Computed values

amorphous InGaZnO4 (cooled at 270 K/ps), In atom (bonded to 5 O; 3.87 Å from the defect) at an O vacancy holding two H (charge 0; as two H on metals; the missing O was bonded to 2 In, 1 Ga and 1 Zn; nearest metals Ga at 1.8 Å, In at 2.2 Å, In at 2.3 Å, Zn at 2.3 Å and In at 3.6 Å) by HSE06 on r²SCAN geometries (remark: such values missed their lab check, which had only other elements; a learned potential made the glass) → ¹¹⁵In NQCC (C_Q) -257 MHz
amorphous In-Ga-Zn oxide (In:Ga:Zn = 3:1:1), In atom (bonded to 5 O and 1 H; to 6 O without the defect; 2.22 Å from the defect) at an O vacancy holding one H (charge +1; as H on metal; the missing O was bonded to 3 In; nearest metals In at 2.0 Å, In at 2.1 Å, In at 2.2 Å, In at 3.2 Å and Ga at 3.6 Å) by r2SCAN meta-GGA (remark: such values missed their lab check, which had only other elements; a learned potential made the glass) → ¹¹⁵In NQCC (C_Q) -339 MHz, electric field gradient asymmetry parameter 0.75
amorphous In-Ga-Zn-O (In:Ga:Zn = 3:1:2), In atom (bonded to 5 O and 1 H; to 6 O without the defect; 1.81 Å from the defect) at an O vacancy holding one H (charge -1; as H on metal; the missing O was bonded to 2 In, 1 Ga and 1 Zn; nearest metals Ga at 1.9 Å, Zn at 1.9 Å, In at 2.1 Å, In at 2.3 Å and In at 3.7 Å) by HSE06 on r²SCAN geometries (remark: such values missed their lab check, which had only other elements; a learned potential made the glass; metals trap two of the electrons, and in HSE06 such forms are almost never as stable as charge +1) → ¹¹⁵In NQCC (C_Q) -207 MHz
amorphous In-Ga-Zn-O (In:Ga:Zn = 10:1:1), In atom (bonded to 5 O; to 6 O without the defect; 2.45 Å from the defect) at an O vacancy (charge +2; the missing O was bonded to 3 In and 1 Zn; nearest metals In at 2.5 Å, In at 2.5 Å, In at 2.6 Å, Zn at 2.7 Å and In at 3.3 Å) by LAK on r²SCAN geometries (remark: such values missed their lab check, which had only other elements; a learned potential made the glass) → ¹¹⁵In NQCC (C_Q) 277 MHz
amorphous In-Ga-Zn oxide (In:Ga:Zn = 2:1:1), In atom (bonded to 5 O; 2.83 Å from the defect) at interstitial H (charge +1; as a hydroxyl; nearest metals Zn at 2.2 Å, Ga at 2.4 Å, Zn at 2.4 Å, In at 2.6 Å and In at 2.8 Å) by r2SCAN meta-GGA (remark: such values missed their lab check, which had only other elements; a learned potential made the glass) → ¹¹⁵In NQCC (C_Q) -174 MHz, electric field gradient asymmetry parameter 0.30
amorphous In-Zn-O with In:Zn = 5:1, In atom (bonded to 6 O; 3.54 Å from the defect) at interstitial H (charge +1; as a hydroxyl; nearest metals In at 2.6 Å, In at 2.7 Å, In at 2.9 Å, In at 3.0 Å and In at 3.2 Å) by LAK on r²SCAN geometries (remark: such values missed their lab check, which had only other elements; a learned potential made the glass) → ¹¹⁵In NQCC (C_Q) 225 MHz
amorphous In2O3, In atom (bonded to 5 O at 2.09 to 2.22 Å), defect-free, quenched sample 2 by r2SCAN meta-GGA (remark: such values missed their lab check, which had only other elements; a learned potential made the glass) → ¹¹⁵In NQCC (C_Q) 222 MHz, electric field gradient asymmetry parameter 0.29
amorphous In-Ga-O with In:Ga = 3:1, In atom (bonded to 6 O; 3.57 Å from the defect) at interstitial H (charge -1; as a hydroxyl; nearest metals In at 2.6 Å, Ga at 2.6 Å, In at 2.8 Å, In at 2.8 Å and In at 3.1 Å) by HSE06 on r²SCAN geometries (remark: such values missed their lab check, which had only other elements; a learned potential made the glass; it may ionize in a larger cell; metals trap two of the electrons, and in HSE06 such forms are almost never as stable as charge +1; includes a lasting rearrangement of the glass) → ¹¹⁵In NQCC (C_Q) -116 MHz
amorphous In-Ga-Zn-O (In:Ga:Zn = 4:1:1), In atom (bonded to 4 O; 3.53 Å from the defect) at an O vacancy (charge 0; the missing O was bonded to 3 In; nearest metals In at 1.5 Å, In at 1.9 Å, In at 2.9 Å, In at 3.5 Å and In at 3.7 Å) by r2SCAN meta-GGA (remark: such values missed their lab check, which had only other elements; a learned potential made the glass; the structure isn't a minimum in HSE06) → ¹¹⁵In NQCC (C_Q) -237 MHz, electric field gradient asymmetry parameter 0.82
amorphous In-Ga-Zn-O (In:Ga:Zn = 2:1:2), In atom (bonded to 6 O; 3.43 Å from the defect) at interstitial H (charge +1; as a hydroxyl; nearest metals Ga at 2.4 Å, In at 2.4 Å, In at 2.7 Å, Zn at 2.8 Å and Zn at 3.0 Å) by r2SCAN meta-GGA (remark: such values missed their lab check, which had only other elements; a learned potential made the glass) → ¹¹⁵In NQCC (C_Q) 216 MHz, electric field gradient asymmetry parameter 0.59
amorphous In-Ga-Zn-O (In:Ga:Zn = 4:2:3), In atom (bonded to 5 O; 3.43 Å from the defect) at an O vacancy holding one H (charge -1; as H on metal; the missing O was bonded to 2 In and 1 Zn; nearest metals In at 1.7 Å, In at 2.1 Å, Zn at 2.1 Å, In at 3.4 Å and In at 3.5 Å) by HSE06 on r²SCAN geometries (remark: such values missed their lab check, which had only other elements; a learned potential made the glass; metals trap two of the electrons, and in HSE06 such forms are almost never as stable as charge +1) → ¹¹⁵In NQCC (C_Q) 190 MHz
amorphous In-Ga-Zn-O (In:Ga:Zn = 1:2:1), In atom (bonded to 5 O; 2.44 Å from the defect) at an O vacancy (charge +2; the missing O was bonded to 1 In and 2 Ga; nearest metals Ga at 2.0 Å, In at 2.4 Å, Ga at 2.6 Å, Zn at 2.6 Å and In at 3.2 Å) by r2SCAN meta-GGA (remark: such values missed their lab check, which had only other elements; a learned potential made the glass; includes a lasting rearrangement of the glass) → ¹¹⁵In NQCC (C_Q) -248 MHz, electric field gradient asymmetry parameter 0.84